Calculated properties

CdZn₂Se₃ in #156, on the lattice of CdZn2S3; PBEsol (remark: without LO-TO splitting); highest phonon wavenumber at q = 0 (without LO–TO splitting): 279 1/cm
W₂Ru₃Ni in #8; PBEsol; E_f: 0.14 eV/atom
SnHg2STe2 in C2/m, on the lattice of SnPb2STe2; HSE06; calculated bandgap: 0.00 eV
Pb₅Sn₂Se₂Te₅ in #160, at 1 GPa; r2SCAN; ΔV/V0: -2.040 %
TiNi₄Al₃ in #139; r2SCAN; mean atomic volume: 12.1 Å³ per atom
NaCuFeTeSe in #156; PET-OMat-S (machine-learned potential); mean atomic volume: 22.4 Å³ per atom
stibane in #40; DD-RSH-CAM; calculated bandgap: 4.34 eV
MoWIr2Co4 in Amm2; PBEsol+DMFT; maximum PM-phase persistent d-shell moment: 0.325 μ_B; maximum instantaneous local moment of a d shell: 1.763 μ_B; quasi-particle mass in units of the bare band mass: 1.471
disilicon hexabromide in #148; TASK; effective mass of electrons: 2.41 m_e
CdMgSe₂ in #36; PBEsol (remark: doubtful); mh* (harmonic average over directions): 0.442 m_e
LiUO₃ in #167; HSE06; magnetic moment: 0.20 μB per atom
Sr₃VN₃ in #63; r2SCAN; cell length a: 8.901 Å; b lattice parameter: 10.88 Å; unit cell dimension c: 5.422 Å; calculated density: 4.500 g/cm^3; average nearest-neighbor distance: 2.155 Å